Simulation summary

1. ordered In0.5Al0.5P (space group P-4m2, no. 115), O dopant on a P site: DD-RSH-CAM (remark: this method missed its lab check) highest stable charge state 1 e, lower end of the stable charge-state range -1 e
2. tetragonal TiBaO3, Ni dopant on a Ti site: r²SCAN with HSE06 band edges (remark: the perfect host is probably unstable at 0 K; a further charge may be stable; a lower state may be missing; this method missed its lab check) highest stable charge state 2 e
3. 2H-MoTe2 (space group P6_3/mmc, no. 194), Ba dopant on a Mo site: r²SCAN+rVV10 with HSE06 band edges (remark: a charge may not be stable; a further charge may be stable) highest stable charge state 1 e
4. luzonite Ga3AlAs4 (space group P-43m), Si on As's site, an ordered alloy: DD-RSH-CAM (remark: this method missed its lab check) highest stable charge state 0.00 e, lower end of the stable charge-state range -1 e
5. ordered ZnSe0.25S0.75 (space group P-43m, no. 215), B dopant on a Se site, atomically ordered alloy: r²SCAN with HSE06 band edges (remark: a charge may not be stable) highest stable charge state 5 e
6. Mg3CdTe4 (space group P-43m), Mo on Cd's site, an ordered alloy: HSE06 highest stable charge state 2 e, lower end of the stable charge-state range -1 e
7. Al2SbAs (space group P-4m2), O on Sb's site, an ordered alloy: DD-RSH-CAM (remark: this method missed its lab check) highest stable charge state 1 e, lower end of the stable charge-state range -1 e
8. rhombohedral Sb2Te3 (space group R-3m), Ca on Sb's site: DD-RSH-CAM (remark: this method missed its lab check) highest stable charge state 0.00 e, lower end of the stable charge-state range -1 e
9. B-Ta2O5 (space group C2/c), As on O's site, on the 8f site with 2 Ta neighbours at a mean 1.92 Å: HSE06 (remark: not checked against measurements) highest stable charge state 7 e
10. ordered AlSb0.75As0.25 (space group P-43m, no. 215), N at an interstitial site, atomically ordered alloy: DD-RSH-CAM (remark: a lower state may be missing; a further charge may be stable; this method missed its lab check) highest stable charge state 1 e, lower end of the stable charge-state range -3 e
11. BiSbTe3 (space group P2/m, no. 10), Mg dopant on a Sb site, atomically ordered alloy: DD-RSH-CAM (remark: this method missed its lab check) highest stable charge state 0.00 e, lower end of the stable charge-state range -1 e
12. YAG (Al5Y3O12) (space group Ia-3d, no. 230), Bi dopant on an Al site, 16a site, CN = 6 (O), d_avg = 1.92 Å: DD-RSH-CAM (remark: a further charge may be stable) highest stable charge state 2 e, lower end of the stable charge-state range 0.00 e
13. Ge4SeS3 (space group P-1), interstitial Si, an ordered alloy: r²SCAN+rVV10 with HSE06 band edges (remark: a charge may not be stable; a lower state may be missing; a further charge may be stable) highest stable charge state 4 e
14. tetragonal TiPbO3, Au at an interstitial site: r²SCAN with HSE06 band edges (remark: a further charge may be stable; a lower state may be missing) highest stable charge state 3 e, lower end of the stable charge-state range 1 e
15. HfSiO4 (space group I4_1/amd, no. 141), Br dopant on an O site: HSE06 (remark: this method missed its lab check) highest stable charge state 1 e, lower end of the stable charge-state range -1 e
16. ordered Ga0.875Al0.125As (space group F-43m, no. 216), Pt dopant on an Al site, atomically ordered alloy: DD-RSH-CAM highest stable charge state 1 e, lower end of the stable charge-state range -2 e
17. α-MoO3, Ar at an interstitial site: r²SCAN+rVV10 with HSE06 band edges (remark: a lower state may be missing; the carriers may be the host's own) highest stable charge state 2 e, lower end of the stable charge-state range 0.00 e
18. ordered Mg0.5Zn0.5Se (space group P-4m2, no. 115), Mn dopant on a Zn site, atomically ordered alloy: r²SCAN+rVV10 with HSE06 band edges (remark: this method missed its lab check) highest stable charge state 1 e, lower end of the stable charge-state range 0.00 e
19. rocksalt PbSe, Bi dopant on a Pb site: r²SCAN+rVV10 with HSE06 band edges (remark: a further charge may be stable; this method missed its lab check) highest stable charge state 1 e, lower end of the stable charge-state range 0.00 e
20. ordered Hf0.5Zr0.5O2 (space group P-1, no. 2), Er dopant on a Zr site, atomically ordered alloy: HSE06 (remark: a charge may not be stable; a further charge may be stable; not checked against measurements) highest stable charge state 1 e
21. ordered Ga0.5Al0.5Sb (space group P-4m2, no. 115), Sr dopant on a Ga site, atomically ordered alloy: DD-RSH-CAM (remark: a further charge may be stable; this method missed its lab check) highest stable charge state 0.00 e, lower end of the stable charge-state range -1 e
22. ordered Sc0.125Al0.875N (space group Cm, no. 8), Ce dopant on an Al site, ordered alloy, Wyckoff position 2a, coordinated by 4 N at an average distance of 1.91 Å: r²SCAN with HSE06 band edges (remark: a further charge may be stable; not checked against measurements) highest stable charge state 1 e, lower end of the stable charge-state range -1 e